Calculated properties

Within r2SCAN, LuPdGa in Pnma is found to have a mean Bader basin volume (Lu) of 14.9 Å³, a mean Bader basin volume (Pd) of 23.3 Å³ and a mean Bader basin volume (Ga) of 17.6 Å³.
La4Cu2N in C2/m was studied in r2SCAN, where its mean Bader basin volume (La) equals 26.6 Å³, its mean Bader basin volume (Cu) equals 26.6 Å³ and its mean Bader basin volume (N) equals 15.4 Å³.
Within r²SCAN+rVV10, YbSc2Bi in Cmcm is found to have a mean Bader basin volume (Yb) of 19.7 Å³, a mean Bader basin volume (Sc) of 19.5 Å³ and a mean Bader basin volume (Bi) of 45.3 Å³.
Sr2Pd6SnAs in R-3m was studied in r2SCAN, where its mean Bader basin volume (Sr) equals 21.3 Å³, its mean Bader basin volume (Pd) equals 23.4 Å³, its mean Bader basin volume (Sn) equals 22.2 Å³ and its mean Bader basin volume (As) equals 17.9 Å³.
Within r2SCAN, Ti6VZn5 in Cmmm is found to have a mean Bader basin volume (Ti) of 12.2 Å³, a mean Bader basin volume (V) of 17.2 Å³ and a mean Bader basin volume (Zn) of 18.9 Å³.
Within r2SCAN, FeCoPt2 in P4/mmm is found to have a mean Bader basin volume (Fe) of 9.7 Å³, a mean Bader basin volume (Co) of 10.3 Å³ and a mean Bader basin volume (Pt) of 17.3 Å³.
LaPdCuAs2 in I-4m2 was studied in r2SCAN, where its mean Bader basin volume (La) equals 22.0 Å³, its mean Bader basin volume (Pd) equals 18.6 Å³, its mean Bader basin volume (Cu) equals 13.4 Å³ and its mean Bader basin volume (As) equals 21.1 Å³.
Nd2Zn15Ge2 in R-3m was studied in r2SCAN, where its mean Bader basin volume (Nd) equals 20.2 Å³, its mean Bader basin volume (Zn) equals 15.4 Å³ and its mean Bader basin volume (Ge) equals 19.6 Å³.
BaRh2O4 in Pmmn was studied in r2SCAN, where its mean Bader basin volume (Ba) equals 26.2 Å³, its mean Bader basin volume (Rh) equals 12.3 Å³ and its mean Bader basin volume (O) equals 12.4 Å³.
Within r2SCAN, Mg4TiN4 in P-1 is found to have a mean Bader basin volume (Mg) of 5.3 Å³, a mean Bader basin volume (Ti) of 8.4 Å³ and a mean Bader basin volume (N) of 19.3 Å³.
Within r²SCAN+rVV10, RbLaHgTe3 in Cmcm is found to have a mean Bader basin volume (Rb) of 29.4 Å³, a mean Bader basin volume (La) of 23.3 Å³, a mean Bader basin volume (Hg) of 27.5 Å³ and a mean Bader basin volume (Te) of 47.2 Å³.
RbCeHgSe3 in Cmcm was studied in r²SCAN+rVV10, where its mean Bader basin volume (Rb) equals 28.4 Å³, its mean Bader basin volume (Ce) equals 21.0 Å³, its mean Bader basin volume (Hg) equals 24.7 Å³ and its mean Bader basin volume (Se) equals 36.9 Å³.